Computed values

With r2SCAN+rVV10, we obtain for a parallel bilayer of BN midway between Ab Bc and Ab Ca stacking (0.5 GPa pressure applied perpendicular to the layers, first letter is the lowest site, anion sites in capitals) (remark: not checked against measurements) an energy (enthalpy) relative to Ab Bc stacking of 5.17 meV per unit cell and a perpendicular distance between facing atomic planes of neighbouring layers of 3.285 Å.
Calculations on the etch step (*Si)3Si• + HBr(g) → (*Si)3SiBr + H(g) (the dangling bond taking Br from HBr) on H-covered Si(111) with one adatom bound to each topmost Si (1.15 nm² slab model) with HSE06-D3(BJ)//r2SCAN+rVV10 with a ωB97M-V cluster correction (remark: r2SCAN+rVV10 missed its lab check on barriers; semilocal DFT tends to lower or remove radicals' barriers) yield an activation energy E_a with respect to the adsorbed reactant state of 0.58 eV, a transition state energy E_TS referenced to the free reactants of 0.44 eV, a reverse activation energy relative to the adsorbed products of 0.28 eV and an overall activation barrier including desorption (largest uphill energy difference from any state to a later one) of 0.58 eV.
Calculations on BHCl* → BCl* + H* on Ru(0001) with RPBE//rev-vdW-DF2 (remark: the top lies below the separated reactants or products) yield an intrinsic activation energy of the surface step, from the adsorbed reactant of -0.11 eV.
With r2SCAN+rVV10//rev-vdW-DF2, we obtain for the reaction Al(C2H5)3Cl* + NiCl* → Al(C2H5)2Cl* + Ni(C2H5)Cl* on Al/Ni-terminated NiAl(110) (remark: this method puts whole depositions too far uphill) a reaction energy with each species adsorbed separately of -1.09 eV.